{"formula": "Zn6SSe5", "sg": "Cm", "xc": "r²SCAN", "mean distance from Zn to its 4 nearest neighbours [Å]": 2.433}